DFT results

Sn$_{2}$Pb$_{5}$Si (No. 6) | DFT-LDA | formation enthalpy 0.23 eV atom⁻¹